DFT results

wurtzite AlN (P63mc), Ca on Al's site next to Mg on Al's site, charge +1, spin 3/2, about Cs symmetry, nucleus: Al with 4 N at 1.86 to 1.91 Å, 3.91 Å from the atom with the most spin, mean of 2 alike
functional: PBEsol on HSE06 geometries
remark: a state with opposed spins is lower; the ground state is unsure; the isotropic part lacks core polarization
isotropic ²⁷Al hyperfine coupling a: -6.08 MHz
axial ²⁷Al hyperfine coupling b (A∥ = a + 2b): 0.18 MHz

alpha-Al2O3 (R-3c), interstitial Au, charge 0, spin 1/2, about C1 symmetry, nucleus: Al with 5 O at 1.79 to 1.95 Å, 2.28 Å from the atom with the most spin
functional: r2SCAN on HSE06 geometries
remark: this charge is never the stable one; the isotropic part lacks core polarization
isotropic ²⁷Al hyperfine coupling a: 134 MHz
axial ²⁷Al hyperfine coupling b (A∥ = a + 2b): 8.42 MHz